First-principles data

bond scission of adsorbed MoOF₃ that gives MoF₃* and O* on molybdenum (110) by harmonic transition-state theory on rev-vdW-DF2 (remark: this method missed its lab check on barriers; the saddle has no imaginary mode on a rigid slab; an earlier saddle may be higher) → lg(k_fwd/s⁻¹) at 200 °C 8.9, lg(k_fwd/s⁻¹) at 300 °C 9.6, lg(k_fwd/s⁻¹) at 400 °C 10.1, log10(k_rev/s⁻¹) at 300 °C, per site at unit coverages 5.8
elementary step cyclo[C(CHCH₃)CHCHCHCHCH]* → cyclo[C(CHCH₂)CHCHCHCHCH]* + H* on the Ru(10-11) surface by harmonic transition-state theory on rev-vdW-DF2 (remark: this method missed its lab check on barriers) → lg(k_fwd/s⁻¹) at 200 °C 10.5, lg(k_fwd/s⁻¹) at 300 °C 10.9, lg(k_fwd/s⁻¹) at 400 °C 11.2, log10(k_rev/s⁻¹) at 300 °C, per site at unit coverages 5.5